First-principles data

According to DFT-HSE06, Br₆CaRa₂ [No. 189] has a computed least direct gap of 4.50 eV.
At the DD-r²SCANH level, N₃PTi [No. 38] shows a computed band gap of 1.95 eV.
According to DFT-HSE06, BiC₂NaO₆ [No. 26] (remark: without LO-TO splitting) has a top optical phonon of 1538 cm⁻¹.
According to PBE against the same mixture, Be₂S₄Si [No. 121] (compare: mixture) has an energy in PBE above the mixture of its competing phases of 61 meV per atom.